DFT results

[r2SCAN meta-GGA] C at the asymmetric 22° grain boundary (10 -9 -1 7)/(5 -11 6 7) in hcp Ru, lowest arrangement found, 1.69 solute atoms per nm² (remark: not checked against measurements; the solute changed the boundary's structure): average segregation energy per solute atom, referenced to the solute's most stable site in bulk Ru (negative = bound) = -1.70 eV